Simulation summary

When Fr₂LiPd₃F₁₂ in R3̄m, rhombohedral is calculated with DFT-r2SCAN, the average atomic basin volume of francium from Bader analysis is 41.7 Å³, the average atomic basin volume of lithium from Bader analysis is 3.0 Å³, the average atomic basin volume of palladium from Bader analysis is 12.2 Å³ and the average atomic basin volume of fluorine from Bader analysis is 14.5 Å³.